Simulation summary

Calculations on Ca8Mg2Ir (C2/m, #12) with r²SCAN yield a colour CIELAB (L*) of 81, a colour CIELAB (a*) of -1, a colour CIELAB (b*) of 6 and a colour CIELAB (C*) of 7.